Simulation summary

When Sc2MgO (space group R-3m) is calculated with r2SCAN, the r2SCAN plasma frequency is 3.09 eV, the r2SCAN resistivity of a square wire of width 8 nm at room temperature is 66.3 μΩ·cm, the Ziman resistivity ρ_e-ph at T = 77 K (r²SCAN) is 4.56 μΩ·cm, the r2SCAN Drude scattering time τ at room temperature is 10.3 fs, the r2SCAN relative temperature coefficient of the electron-phonon resistivity, d(ln ρ)/dT, at room temperature is 0.406 % per K and the resistivity anisotropy ρ_max/ρ_min (r2SCAN) is 1.29.
When Sm2AlGe6 (space group C2/m) is calculated with r2SCAN, the r2SCAN plasma frequency is 3.09 eV, the r2SCAN resistivity of a square wire of width 8 nm at room temperature is 62.8 μΩ·cm, the Ziman resistivity ρ_e-ph at T = 77 K (r²SCAN) is 7.21 μΩ·cm, the r2SCAN Drude scattering time τ at room temperature is 12.2 fs, the r2SCAN relative temperature coefficient of the electron-phonon resistivity, d(ln ρ)/dT, at room temperature is 0.358 % per K and the electrical resistivity anisotropy ratio (max/min) is 3.26.
We ran the bands' velocities (r²SCAN, with PBEsol's spin-orbit correction) on ordered Hf0.5Zr0.5 (space group P-6m2) (spin-orbit: if heavy) and found that its r2SCAN plasma frequency is 3.40 eV.
We ran r2SCAN on Sr2Ag5Cd5 (space group Pmmm) and found that its r2SCAN plasma frequency is 6.14 eV, its r2SCAN resistivity of a square wire of width 8 nm at room temperature is 17.5 μΩ·cm, its Ziman resistivity ρ_e-ph at T = 77 K (r²SCAN) is 2.80 μΩ·cm, its Drude scattering time τ at room temperature is 10.3 fs, its r2SCAN relative temperature coefficient of the electron-phonon resistivity, d(ln ρ)/dT, at room temperature is 0.341 % per K and its resistivity anisotropy ρ_max/ρ_min (r2SCAN) is 1.69.
When ordered HoGe0.25Si0.75 (space group Pmm2) is calculated with r2SCAN, the r2SCAN plasma frequency is 3.88 eV, the r2SCAN resistivity of a square wire of width 8 nm at room temperature is 17.2 μΩ·cm, the Ziman resistivity ρ_e-ph at T = 77 K (r²SCAN) is 3.60 μΩ·cm, the r2SCAN Drude scattering time τ at room temperature is 13.0 fs, the temperature coefficient of the phonon-limited resistivity at room temperature is 0.373 % per K and the resistivity anisotropy ρ_max/ρ_min (r2SCAN) is 6.27.
We ran r2SCAN on Pt3Si (space group C2/m) and found that its r2SCAN plasma frequency is 2.30 eV, its r2SCAN resistivity of a square wire of width 8 nm at room temperature is 68.0 μΩ·cm, its Ziman resistivity ρ_e-ph at T = 77 K (r²SCAN) is 5.49 μΩ·cm, its r2SCAN Drude scattering time τ at room temperature is 32.8 fs, its temperature coefficient of the phonon-limited resistivity at room temperature is 0.351 % per K and its resistivity anisotropy ρ_max/ρ_min (r2SCAN) is 1.67.
When Ni3PtGa4 (space group R3) is calculated with r2SCAN, the r2SCAN plasma frequency is 3.15 eV, the r2SCAN resistivity of a square wire of width 8 nm at room temperature is 44.5 μΩ·cm, the electron-phonon resistivity at 77 K in the Ziman approximation is 3.82 μΩ·cm, the r2SCAN Drude scattering time τ at room temperature is 21.0 fs, the r2SCAN relative temperature coefficient of the electron-phonon resistivity, d(ln ρ)/dT, at room temperature is 0.360 % per K and the resistivity anisotropy ρ_max/ρ_min (r2SCAN) is 1.04.
We ran r2SCAN on La4Pt3 (space group R-3c) and found that its r2SCAN plasma frequency is 1.89 eV, its r2SCAN resistivity of a square wire of width 8 nm at room temperature is 195.7 μΩ·cm, its Ziman resistivity ρ_e-ph at T = 77 K (r²SCAN) is 42.47 μΩ·cm, its r2SCAN Drude scattering time τ at room temperature is 7.3 fs, its r2SCAN relative temperature coefficient of the electron-phonon resistivity, d(ln ρ)/dT, at room temperature is 0.339 % per K and its electrical resistivity anisotropy ratio (max/min) is 1.19.
We ran r2SCAN on HfTiN2 (space group P4/mmm) and found that its r2SCAN plasma frequency is 7.89 eV, its r2SCAN resistivity of a square wire of width 8 nm at room temperature is 24.9 μΩ·cm, its Ziman resistivity ρ_e-ph at T = 77 K (r²SCAN) is 3.03 μΩ·cm, its r2SCAN Drude scattering time τ at room temperature is 3.4 fs, its r2SCAN relative temperature coefficient of the electron-phonon resistivity, d(ln ρ)/dT, at room temperature is 0.392 % per K and its resistivity anisotropy ρ_max/ρ_min (r2SCAN) is 1.24.
We ran r2SCAN on Ca2Pd2In (space group C2/c) and found that its r2SCAN plasma frequency is 2.95 eV, its r2SCAN resistivity of a square wire of width 8 nm at room temperature is 39.5 μΩ·cm, its Ziman resistivity ρ_e-ph at T = 77 K (r²SCAN) is 3.85 μΩ·cm, its r2SCAN Drude scattering time τ at room temperature is 28.1 fs, its r2SCAN relative temperature coefficient of the electron-phonon resistivity, d(ln ρ)/dT, at room temperature is 0.349 % per K and its electrical resistivity anisotropy ratio (max/min) is 2.43.
We ran the bands' velocities (r²SCAN, with PBEsol's spin-orbit correction) on Ta5N6 (space group P63/mcm) and found that its r2SCAN plasma frequency is 2.92 eV.
We ran r2SCAN on BiSc3Te2 (space group Immm) and found that its r2SCAN plasma frequency is 4.15 eV, its r2SCAN resistivity of a square wire of width 8 nm at room temperature is 49.6 μΩ·cm, its Ziman resistivity ρ_e-ph at T = 77 K (r²SCAN) is 7.44 μΩ·cm, its r2SCAN Drude scattering time τ at room temperature is 6.9 fs, its r2SCAN relative temperature coefficient of the electron-phonon resistivity, d(ln ρ)/dT, at room temperature is 0.352 % per K and its resistivity anisotropy ρ_max/ρ_min (r2SCAN) is 1.13.
When AgSnSe2 (space group R-3m) is calculated with the bands' velocities (r²SCAN, with PBEsol's spin-orbit correction), the r2SCAN plasma frequency is 4.78 eV.
When HfZrMo4 (space group F-43m) is calculated with r2SCAN, the r2SCAN plasma frequency is 5.12 eV, the r2SCAN resistivity of a square wire of width 8 nm at room temperature is 28.4 μΩ·cm, the Ziman resistivity ρ_e-ph at T = 77 K (r²SCAN) is 1.66 μΩ·cm, the r2SCAN Drude scattering time τ at room temperature is 14.8 fs, the r2SCAN relative temperature coefficient of the electron-phonon resistivity, d(ln ρ)/dT, at room temperature is 0.371 % per K and the resistivity anisotropy ρ_max/ρ_min (r2SCAN) is 1.00.
When Ca5Ni2Sb (space group I4/mcm) is calculated with the bands' velocities (r²SCAN, with PBEsol's spin-orbit correction), the r2SCAN plasma frequency is 2.12 eV.
When PtAg2 (space group Immm) (spin-orbit: if heavy) is calculated with the bands' velocities (r²SCAN, with PBEsol's spin-orbit correction), the r2SCAN plasma frequency is 5.73 eV.